Calculated properties

[MACE-MPA-0 (machine-learned potential)] CsVO2 [P4/mmm] (remark: not the ground state): shear modulus (Hill average) = 18.88 GPa, Young's modulus (Hill average) = 50.89 GPa, elastic constant C11 = 119.1 GPa, elastic constant C12 = 55.92 GPa, elastic constant C13 = 31.68 GPa, elastic constant C33 = 62.95 GPa
[PET-OMat-S (machine-learned potential)] rock-salt HgSe [Fm-3m]: longitudinal speed of sound in a polycrystal = 2.925 km/s, transverse speed of sound in a polycrystal = 1.479 km/s, elastic Debye temperature = 169.9 K; vs observed: HgSe (F-43m): Debye temperature = 151 K
[DFT-r2SCAN] TaNb [Cmmm, no. 65]: volume = 18 Å³/atom
[HSE06@PBE] BaSi₆N₈ [Imm2, no. 44], under +5.4% shear between [001] and [010]: theoretical smallest direct gap = 4.986 eV
[DFT-PBEsol] Th3Si2 [P4/mbm], -2% biaxial strain in the (100) plane (remark: without LO-TO splitting): highest zone-center phonon frequency = 357 cm-1
[DFT-PBE] Lu₂ScAlO₆ [P4/mmm, no. 123]: hole mass (harmonic mean over directions) = 0.826 m_e
[DFT-r2SCAN] CdZn₂O₃ [P3m1, no. 156]: density = 6.061 g/cm³, mean distance to the nearest neighbour = 2.014 Å, lattice constant a = 3.335 Å, lattice constant c = 16.57 Å, mean distance from the Cd site to its 4 nearest neighbours = 2.168 Å
[rigid-ion Morse (force field)] MgCoTi₂O₆ [R3, no. 146], uniaxial strain ε = +3.6% along [1-100]: volume = 11 Å³/atom
[DFT-PBEsol] NbMoN₂ [P-3m1, no. 164], uniaxial strain ε = -1.5% along [0001]: density of states within about 0.2 eV of the Fermi level = 0.381 states/eV per atom, mean Fermi velocity = 6.213 10⁵ m/s, energy relative to the unstrained cell = 5.452 meV/atom, uniaxial stress, positive in tension = -11.11 GPa
[DFT-PBE] Ag: bulk modulus = 91 GPa; vs observed: bulk modulus = 100 GPa (fcc, commercial purity)
[Stillinger-Weber (force field)] HgZn3S4 [P3m1], +2.25% shear strain between [1-100] and [11-20] (remark: doubtful): energy relative to the unstrained cell = 0.925 meV/atom, shear stress = 0.623 GPa
[PET-OMat-S (machine-learned potential)] Ti₄Co₅Ni [P4/mmm, no. 123], -1% isotropic strain within the (110) plane: energy relative to the unstrained cell = 2.311 meV/atom, mean in-plane stress, positive in tension = -2.990 GPa